Calculated properties

When MgCu2-type SrAl2 is calculated with DFT-r2SCAN, the electronic density of states near the Fermi level (within about 0.2 eV) is 0.454 states/eV per atom, the GH is 41.03 GPa, the Young's modulus (Voigt–Reuss–Hill average) is 97.30 GPa, the elastic constant C11 is 104.2 GPa, the elastic constant C12 is 25.24 GPa and the elastic constant C44 is 42.09 GPa.
We ran DFT-PBEsol on Ti6GaAs [P-6m2] (-1% biaxial strain in the (0001) plane) and found that its electronic density of states near the Fermi level (within about 0.2 eV) is 0.899 states/eV per atom, its strain energy is 3.275 meV per atom and its mean in-plane stress σ∥ (positive = tensile) is -2.667 GPa.
When Cs2CoSe2 [Ibam] is calculated with HSE03 (remark: not the ground state), the highest spin magnetic moment among all atomic sites is 2.483 μB.
When InGa3Se4 [P3m1] (on the lattice of InGa3S4) is calculated with PBE+D3(BJ), the harmonic average of the effective mass of holes over crystal directions is 0.319 mₑ.